| crystal | space group | method | mixing energy relative to ZrTaCo4 and ZrTaNi4 in the F-43m structure [meV/atom] |
|---|---|---|---|
| orthorhombic ZrTaCo2Ni2 | Imm2 | PBEsol | -3.853 |
| rhombohedral ZrTaCoNi3 | R3m | PBEsol | -4.180 |